Compound & Space group & System & Theory & Remark & Result \\
\hline
transition state of the gas-phase abstraction WH2Cp2 + NH2 → WHCp2 + NH3 & - & along the doublet reaction coordinate & ωB97X-D3(BJ) & - & W-H distance (breaking bond) 1.73 Å; W-H Mayer bond order (breaking bond) 0.77; N-H distance (forming bond) 1.82 Å; N-H Mayer bond order (forming bond) 0.15 \\
clean (001) surface of C54-TiSi$_{2}$ & - & reaction [C4H9O3P]H* + HfCl4 → [C4H9O3P]HfCl3* + HCl at a full inhibitor layer of butylphosphonic acid (bound by BuPO3H2 → PC4H10O3* + H*; 3.8 per nm²), supercell area 1.57 nm², p$_{gas}$ = 10 Pa & transition-state theory on r2SCAN+rVV10 & not checked against measurements; a chelated product may be lower; the slab has a lower form; with estimated vibrations & log10 of the reverse rate constant in s⁻¹ (250 °C) 12.1 \\
RuCp2 adsorbed on α-cristobalite SiO2(101) with 4.9 single silanols per nm² & - & 0.61 intact molecules per nm² & RPA@PBEsol//r2SCAN+rVV10 & not checked against measurements & adsorption energy (negative if bound) -0.64 eV \\
a-InGaZnO (In:Ga:Zn = 10:1:1) & - & O atom (bonded to 3 In and 1 Zn at 1.92 to 2.19 Å), quenched sample no. 4, free of defects & HSE06 on r2SCAN geometries & such values missed their lab check; a learned potential made the glass; the sign means little, as η is near 1 & quadrupole coupling C_Q of ¹⁷O 2.63 MHz \\
Si_2O≡Si dangling bond near the Si(001)/HfSiO$_{4}$ interface & - & 0.7 Å into the Si from interface 1, the upper (001) face of Si against HfSiO4, total charge 0, reaction: Si• + H2 → Si-H + H & LC-ωPBE & one path at one site in one model; the released atom ends up bonded, not free; the same calculation in HSE06 missed its lab check & forward barrier 1.00 eV \\
fragmentation of surface-bound SiH$_{3}$N(C(CH$_{3}$)(NCH(CH$_{3}$)$_{2}$))(CH(CH$_{3}$)$_{2}$) into the adsorbates N,N'-diisopropylacetamidinate and SiH$_{3}$ on the cobalt/silicon-terminated (100) face of CoSi & - & iPr-amd: N,N'-diisopropylacetamidinate & rev-vdW-DF2 & a lower path, on which other bonds change too, may exist; it probably has a faster way to split & N-Si distance in the transition state (breaking bond) 2.77 Å; magnitude of the transition state's imaginary frequency (rigid slab) 88 cm-1; net Bader charge on the adsorbate in the transition state -0.63 e; zero-point correction to the forward barrier -0.11 eV \\
solid Zr(C8H8F3)2Cl2 (C8H8F3 has SMILES FC(F)(F)CC[c-]1cccc1) & - & molecular solid, C2/c, 2 f.u. per primitive cell & PBE0-D4//rev-vdW-DF2 & the same calculation in rev-vdW-DF2 missed its lab check on differences between like compounds & static sublimation energy (no vibrations) 135.7 kJ/mol; sublimation enthalpy at 298 K (estimated as the static energy minus 2RT) 130.7 kJ/mol; D4 dispersion part of the static sublimation energy 114.5 kJ/mol \\
the sublimation Al2(C6H14NO)2(Me)4(s) → Al2(C6H14NO)2(Me)4(g) (C6H14NO has SMILES CNCC(C)(C)C[O-]) & - & molecular crystal, space group P21/c, 2 formula units per primitive cell & rev-vdW-DF2 & this method missed its lab check on differences between like compounds; this functional's sublimation energies depend on the pseudopotentials & static sublimation energy (no vibrations) 147.7 kJ/mol; sublimation enthalpy at 298 K (estimated as the static energy minus 2RT) 142.8 kJ/mol; energy to separate the crystal into unrelaxed molecules 158.7 kJ/mol; energy change of a free molecule on relaxing from its shape in the crystal -10.9 kJ/mol \\
the gas-phase dissociative electron attachment e⁻ + Sb(OMe) → Sb⁻ + OCH3 & - & - & r2SCAN-D4//ωB97X-D3(BJ) & not checked against measurements & thermochemical threshold energy at 0 K 1.31 eV \\
otherwise clean Si(001)-2×1 with one Ge atom substituted at the nearest equivalent top-layer site that is not bonded to the site & - & reaction PH2* → PH* + H* (decomposition of an adsorbed fragment; the group's H moves to a surface Si atom that is two bonds from its site, and its P atom bonds to a surface Ge atom that is two bonds from its site) at the two atoms of one dimer (Si-PH2 and Si-H), 2.36 nm² supercell & RPBE//r2SCAN+rVV10 & not checked against measurements; a bare dimer is flat rather than buckled in some state; its electronic state is in doubt & reaction energy 0.29 eV \\
one Cr atom on a suspended graphene membrane with two adjacent carbon atoms missing & - & - & rev-vdW-DF2 on r2SCAN+rVV10 geometries & not checked against measurements; leaving the opening costs more & barrier to pass through the sheet from where it lands 0.49 eV \\
3C-SiC & F-43m & Cd on C's site, charge +4, no free-carrier scattering, 1e20 defects/cm³ & r2SCAN + T-matrix and Boltzmann transport & this method missed its lab check on dopants that give free carriers; the defect's scattering is probably a little low & reduction of the lattice thermal conductivity at 300 K 68 %; added thermal resistivity at 300 K 4.3 m K/kW \\
a-InGaZnO$_{4}$ (cooling rate 270 K/ps) & - & H atom (neighbours Zn at 1.68 Å (which has 4 O), Zn at 1.70 Å (4 O); nearest O at 2.40 and 2.42 Å) at interstitial H (charge 0; as H on metal; nearest metals Zn at 1.7 Å, Zn at 1.7 Å, Zn at 2.6 Å, Zn at 2.7 Å and Zn at 3.0 Å) & LAK on r2SCAN geometries & a learned potential made the glass; this form is never the stable one in HSE06 & isotropic ¹H hyperfine coupling 515 MHz; principal ¹H hyperfine value (smallest in size) 514 MHz; principal ¹H hyperfine value (middle in size) 514 MHz; principal ¹H hyperfine value (largest in size) 516 MHz \\
periclase (magnesia) & - & Ni at an interstitial site, charge state q = 0 & PBEsol & rough, as an atom is too loosely held to be harmonic & on-site force constant of Ni (softest direction) 5.5 eV/Å²; on-site force constant of Ni (intermediate direction) 26.4 eV/Å²; on-site force constant of Ni (stiffest direction) 29.4 eV/Å² \\
bare Ru(0001) & - & reaction [C3H7O]* + HfCp(NMe2)3 → NMe2* + [C3H7O]Hf(C5H5)(NMe2)2 (HfCp(NMe2)3 = (cyclopentadienyl)tris(dimethylamido)hafnium) at a full inhibitor layer of isopropanol (bound by iPrOH → C3H7O* + ½ H2; 3.8 per nm²), 1.57 nm² cell, gas at 10 Pa & transition-state theory on optB88-vdW//r2SCAN+rVV10 & not checked against measurements; an unconfirmed saddle; the separated products may be too high; with estimated vibrations & log10 of the net rate per site in s⁻¹, ignoring competing reactions (150 °C) -16.5; log10 of the net rate per site in s⁻¹, ignoring competing reactions (250 °C) -14.7; log10 of the net rate per site in s⁻¹, ignoring competing reactions (350 °C) -13.4 \\
a-Si$_{3}$N$_{4}$ with 4.3 NH$_{2}$/nm² and 4.3 NH/nm² & - & reaction CF3COOH → C2O2F3* + H*, surface cell area 1.16 nm² & r2SCAN+rVV10 & not checked against measurements; its edge-sharing tetrahedra may be unusually reactive; one patch of a glass that a learned potential made; the slab has a lower form & reaction energy (from the separated reactants to the adsorbed products) -1.43 eV \\
single interstitial Ge atom in a-WN & - & largest-void insertion with ionic relaxation, mean of the per-site values & r²SCAN & a learned potential made the glass & Bader charge of Ge (at the easiest hop's saddle) 0.54 e; Bader volume of Ge (at the easiest hop's saddle) 14.2 Å³; magnetic moment of Ge (at the easiest hop's saddle) 0.0 μB; distance from Ge to its nearest atom (at the easiest hop's saddle) 2.01 Å \\
the gas-phase reaction WO2Cl2 + HF → WO2FCl + HCl & - & - & r2SCAN-D4//PBE0-D3(BJ) & not checked against measurements; the barrier from the reactants' complex may be much higher & activation enthalpy at 298 K (one step, from separated reactants) 26.9 kJ/mol \\
α-GeSe & Pnma & Si on Se's site, with the pure elements as reservoirs & HSE06 & not checked against measurements & formation energy with Fermi level in mid gap 2.28 eV; most stable charge with Fermi level in mid gap -2 e; formation energy with Fermi level at valence band top (charge 0) 2.57 eV; formation energy with Fermi level at valence band top (charge -2) 3.64 eV \\
H_i in a-In-Ga-Zn-O (In:Ga:Zn = 1:1:2) & - & mean over samples & HISS + transition-state theory with r2SCAN prefactors & a learned potential made the glass; the activation energy is too high, to judge by measurements & activation energy of the defect's diffusivity (charge +1, 100 to 400 °C) 1.25 eV \\
non-crystalline HfO$_{2}$ with 6.7 surface OH groups per square nanometer & - & reaction O-H* + MoCl5 → O-MoCl4* + HCl at a full inhibitor layer of (dimethylamino)trimethylsilane (bound by SiMe3(NMe2) + H* → SiC3H9* + C2H7N; 2.5 per nm²), less one molecule per cell,, surface cell area 1.19 nm² & optB88-vdW//r2SCAN+rVV10 & not checked against measurements; one patch of a glass that a learned potential made & reaction energy (from the separated reactants to the separated products) -1.44 eV \\
amorphous HfO$_{2}$ layer contacted on both sides by Pt(111) & - & O atom (bonded to 4 Hf at 2.07 to 2.37 Å; 3.1 Å into the amorphous HfO2 from the electrode's outer plane) in a stack & r²SCAN & one small model of the interface; the stack has a lower, rebuilt form & Bader charge of O (ground state) -1.37 e; gain of electrons on the atom with a core hole (in the bands within about 1 eV of the Fermi level) 0.00 \\
adsorbed SiF$_{2}$ on the Si-terminated (011) surface of MnP-type RhSi (axis convention b < a < c) & - & - & detailed balance with unit sticking on rev-vdW-DF2 & this method missed its lab check on binding energies & log10 of the desorption rate constant in s⁻¹ (200 °C) -8.5; log10 of the desorption rate constant in s⁻¹ (300 °C) -4.1; log10 of the desorption rate constant in s⁻¹ (400 °C) -1.1 \\
gaseous SiMe3(OAc) & - & name: (acetato)trimethylsilane & binary-encounter-Bethe (BEB) theory on Hartree-Fock orbitals with an ωB97M-V threshold & not checked against measurements & electron-impact ionization rate coefficient (Maxwellian electrons, kT = 2 eV) 2.8e-16 m³/s; electron-impact ionization rate coefficient (Maxwellian electrons, kT = 3 eV) 2.6e-15 m³/s; electron-impact ionization rate coefficient (Maxwellian electrons, kT = 5 eV) 1.9e-14 m³/s; electron-impact ionization rate coefficient (Maxwellian electrons, kT = 10 eV) 1.1e-13 m³/s \\